{"formula": "SmHfF7", "sg": "P21", "xc": "r²SCAN+rVV10", "shear modulus of elasticity [GPa]": 30, "Young's modulus [GPa]": 68}
{"formula": "cubic ordered V3Sn0.5Si0.5", "sg": "Pm-3, No. 200", "xc": "DFT (r2SCAN)", "bulk modulus [GPa]": 186}
{"formula": "monoclinic Cd2Ge2As3P", "sg": "C2, No. 5", "xc": "HSE06, with r²SCAN's spin-orbit correction", "calculated band-gap energy (Eg) in the PV cell [eV]": 0.78}
{"formula": "Fe13Ti7O30", "sg": "P1", "xc": "DFT (r2SCAN)", "formation energy from the elements [eV/atom]": -2.29}
{"formula": "orthorhombic MgBa2O3", "sg": "Fddd, No. 70", "xc": "DFT (r2SCAN)", "ρ_calc [g/cm^3]": 5.38, "decomposition energy ΔEd (compound minus competing phases) [meV per atom]": 288, "atomization energy per atom [eV/atom]": 4.93}
{"formula": "tetragonal PaLuO4", "sg": "P4/mmm, No. 123", "xc": "DFT (r2SCAN)", "ρ_calc [g/cm^3]": 10.38, "decomposition energy ΔEd (compound minus competing phases) [meV per atom]": -126, "atomization energy per atom [eV/atom]": 7.66}
{"formula": "ScZnAl", "sg": "P63/mmc", "xc": "DFT (r2SCAN)", "calculated band gap [eV]": 0.00}
{"formula": "Ba3RuO6", "sg": "R-3", "xc": "DFT (r2SCAN)", "magnetic moment per atom [μ_B/atom]": 0.20}